supported Ru_4 cluster on bare TiN(100), lowest heaped or upright form
functional: r2SCAN+rVV10
shortest Ru-Ru distance within the cluster: 2.39 Å
shortest distance to a surface N atom: 1.95 Å
net Bader charge on the cluster: -0.94 e
net Hirshfeld spin moment on the cluster: 4.2 μB
adhesion energy against the free cluster frozen in this shape (positive if bound): 8.53 eV

6-atom Ru nanocluster on adsorbate-free beta-Mo2N(001), lowest heaped or upright form
functional: GGA-PBEsol
shortest Ru-Ru distance within the cluster: 2.40 Å
shortest distance to a surface N atom: 1.96 Å
net Bader charge on the cluster: -1.27 e
net Hirshfeld spin moment on the cluster: 0.0 μB
adhesion energy against the free cluster frozen in this shape (positive if bound): 18.71 eV

Ru_6/α-Al2O3(0001) (clean surface), lowest heaped or upright form
functional: r2SCAN+rVV10
shortest Ru-Ru distance within the cluster: 2.25 Å
shortest distance to a surface O atom: 2.01 Å
net Bader charge on the cluster: -0.20 e
net Hirshfeld spin moment on the cluster: 5.7 μB
adhesion energy against the free cluster frozen in this shape (positive if bound): 6.83 eV